First-principles data

Q: What does HSE06 give for As on O's site in cubic Y2O3 (Ia-3)?
A: The distance from the As atom to its nearest neighbour, Y (charge -1) is 2.53 Å and the displacement of the As atom from the lattice site (charge -1) is 0.69 Å.